Computed values

Q: What does r²SCAN give for orthorhombic CeKF5 in Immm, #71?
A: The hole mass (along b) is 2.8 m_e, the hole mass (along c) is 3.2 m_e and the hole mass (along a) is 27 m_e.

Task: estimate the r2SCAN+U result for monoclinic Ga2InCoO6 in C2/c, #15.
Answer: calculated band gap 1.8 eV

Q: What does r2SCAN+U give for monoclinic NiAsO4·H2O in C2/c, #15?
A: The energy of formation is -1.2 eV per atom.

Q: What does r²SCAN give for Ca3Y5Se8 in R-3m?
A: The energy of formation is -2.1 eV per atom.

Task: estimate the HSE06 result for orthorhombic FeMnSiO4 in Pnma, #62.
Answer: calculated least direct gap 3.13 eV

Task: estimate the r²SCAN result for tetragonal Zn2AuCu in I-4m2, #119.
Answer: mean interband ε2 from 800 to 2500 nm 31

Q: What does r²SCAN give for tetragonal Al5CuIr4 in P4/mmm, #123?
A: The bulk modulus is 223 GPa.

Task: estimate the r2SCAN+U+rVV10 result for V3O7 in Pmmn.
Answer: mean Bader basin volume (V) 7.1 Å³ and mean Bader basin volume (O) 13.9 Å³

Q: What does r²SCAN give for tetragonal Ga2Rh4VSc in P4/mmm, #123?
A: The volume is 14 Å³ per atom.

Q: What does r²SCAN give for the Mössbauer hyperfine parameters of 237Np in orthorhombic OsNpSi in Pnma, #62?
A: The isomer shift against NpAl2 (Np) is -10 mm/s.

Q: What does r²SCAN give for Hf2V2Ru in I4/mmm?
A: The mean Bader basin volume (Hf) is 15.1 Å³, the mean Bader basin volume (V) is 16.4 Å³ and the mean Bader basin volume (Ru) is 22.0 Å³.

Task: estimate the r2SCAN+rVV10 result for cubic YLa6Te8 in Fm-3m, #225.
Answer: states at the Fermi level per eV per atom of its element (La 5d) 0.80, states at the Fermi level per eV per atom of its element (La 4f) 0.19, states at the Fermi level per eV per atom of its element (Y 4d) 1.04, states at the Fermi level per eV per atom of its element (Te 5s) 0.002 and states at the Fermi level per eV per atom of its element (Te 5p) 0.062